Simulation summary

Within HSE06, with r²SCAN's spin-orbit correction, CdGaSbTe (Pmn21) (light: lamp, lifetime: 1, gap: HSE06, bands: semilocal) is found to have a theoretical energy gap of the cell's light-absorbing material of 0.74 eV. PdNa2Se2 (Cmc21, No. 36) was studied in HSE06, with r²SCAN's spin-orbit correction, where its theoretical energy gap of the cell's light-absorbing material equals 1.57 eV. ordered Mg0.5Cd0.5Te0.75Se0.25 (C2, No. 5) was studied in HSE06, with r²SCAN's spin-orbit correction, where its theoretical energy gap of the cell's light-absorbing material equals 2.12 eV. ordered Sb2Se0.75S2.25 (P-1, No. 2) was studied in HSE06, with r²SCAN's spin-orbit correction, where its theoretical energy gap of the cell's light-absorbing material equals 1.63 eV.